[QSGW] lithium hexafluorohafnate (Li2HfF6) [P-31m, No. 162] (remark: doubtful: the step to a band edge, which was taken from another method's bands, may not hold here): calculated electronic band gap = 13.73 eV